{"formula": "parallel bilayer of GaSe-type InS on ZrSe2 with its upper layer shifted 5/12 of the cell's long diagonal from AbC CaaC stacking", "case": "planes lettered upward from the bottom, anions in caps, common lattice by strain, AbC AbbA at slide fraction 1/3", "xc": "r2SCAN+rVV10", "remark": "not checked against measurements", "energy relative to AbC AbbA stacking [meV per unit cell]": 11.56, "interlayer separation measured between the facing planes of atoms [Å]": 3.121, "Δφ (electrostatic potential in vacuum, above minus below) [mV]": 7.2}
{"formula": "bilayer of GaSe-type GaInS2 (S-In-Ga-S from the bottom) on PtSe2 in AbC CaaC stacking", "case": "stacking listed bottom to top, anions in uppercase, layers strained to a common in-plane lattice constant", "xc": "HSE06-D3(BJ) on r2SCAN+rVV10 geometries", "remark": "not checked against measurements; sensitive to the layer spacing, which this method didn't relax", "energy relative to AbC AbbA stacking [meV per unit cell]": 130.96}
{"formula": "P-stacked heterobilayer of GaSe-structured AlSe over PtSe2 with the AbC BccB stacking sequence", "case": "stacking listed bottom to top, anions in uppercase, layers strained to a common in-plane lattice constant", "xc": "r2SCAN+rVV10", "remark": "not checked against measurements", "energy relative to AbC AbbA stacking [meV per unit cell]": -1.85, "interlayer separation measured between the facing planes of atoms [Å]": 3.278, "Δφ (electrostatic potential in vacuum, above minus below) [mV]": 147.2, "interlayer shear frequency ωS in the rigid-layer model [1/cm]": 13.7, "ω_LBM (rigid layers) [1/cm]": 27.4, "transferred electron density Δn (bottom layer → top layer) [×10¹² cm⁻²]": -4.12}